Calculated properties

Calculations on ordered CdTe0.25Se0.75 (Cm) with r2SCAN+rVV10 yield a ρ of 5.66 g/cm³, an E_hull (compound itself excluded from the hull) of 10 meV per atom and an atomisation energy per atom of 2.65 eV per atom.

Calculations on LiCu3Mn5O12 (lithium copper manganese oxide) (I212121) with r2SCAN+U yield a computed band gap of 0.47 eV.

With r2SCAN+rVV10, we obtain for ZrNbCo4Sn2 intermetallic (P4/mmm) a ρ of 9.19 g/cm³, an E_hull (compound itself excluded from the hull) of 20 meV per atom, an atomisation energy per atom of 5.27 eV per atom and a total DOS at the Fermi energy of 0.17 per eV per atom.

Calculations on Mn2WO5 (manganese tungsten oxide) (C2/m) with r2SCAN+U yield a mean atomic volume of 12.9 Å³ per atom.

Calculations on TbH3 (P-3c1) with DFT-r2SCAN yield a mean atomic volume of 9.7 Å³ per atom.

With r2SCAN+rVV10, we obtain for La2FeS4 (lanthanum iron sulfide) (P21/m) a computed Eg^dir of 0.31 eV.

With DFT-r2SCAN, we obtain for Sr2ZrSe4 (strontium zirconium selenide) (P2/c) a magnetic moment of 0.00 Bohr magnetons per atom.

With DFT-r2SCAN, we obtain for the (1 1 2) facet of VPd6Ga intermetallic (P4/mmm) an E_surf of 1.56 J m-2.